First-principles data

| crystal | case | theory | remark | result |
|---|---|---|---|---|
| F_O in amorphous In-Zn oxide (In:Zn = 5:1) | site: O, original coordination: 4 In (2.08, 2.13, 2.17, 2.27 Å) | HSE06 (relaxed in HSE06) | a learned potential made the glass; not checked against measurements; one site in one model; includes a lasting rearrangement of the glass | Fermi level, counted upwards from the conduction band minimum, at which the ion takes two electrons and parts into a neutral O vacancy and a distant ion (charge +1) 0.92 eV |
| the third transition state in the aqueous cleavage of the Si-N bond of Si(NH2)3-N(SiH3)2 (a cluster model of silicon nitride) by water (helped by acetic acid) | 3 further explicit waters, etchant at 1 mol/L, associative path; at this point: H transfer | B3LYP-D4/C-PCM | - | Si–N(leaving group) distance 1.947 Å; abs(ν_imag) 1055 cm^-1 |